Formula; Case; Method; Remark; Result
thermal ALD of RuSi on Ru/Si-terminated CsCl-type RuSi(110) from Ru(dmbd)(CO)3, then SiCl4, then H2; doses: 10 Pa for 2 s then 100 Pa for 10 s then 100 Pa for 10 s, with 5 s purges, dmbd: 2,3-dimethylbutadiene; a mean-field microkinetic model on optB88-vdW//rev-vdW-DF2 (worse than guessing on published processes); "this model missed its lab check; growth from the precursor alone may be false; the model has no sink for the precursor's carbon, so any that stays limits growth; some by-products' volatility is assumed; no growth of RuSi, with solid C favoured; that may be false, as this functional puts deposition too far uphill; not yet steady"; "net per-cycle Ru growth at 100 °C 0.00 atoms/nm²; net per-cycle Si growth at 100 °C 0.024 atoms/nm²; net per-cycle Ru growth at 200 °C 0.00 atoms/nm²; net per-cycle Si growth at 200 °C 0.00 atoms/nm²"
thermal ALD of Ru on Ru(0001) from Ru(C2H5)Cp(CO)2, then N2H4; doses: 10 Pa for 2 s then 100 Pa for 10 s, with 5 s purges; a mean-field microkinetic model on r2SCAN+rVV10//rev-vdW-DF2 (worse than guessing on published processes); "this model missed its lab check; the model has no sink for the precursor's carbon, so any that stays limits growth; self-limited growth, with solid C favoured"; net per-cycle Ru growth at 400 °C 2.9 atoms/nm²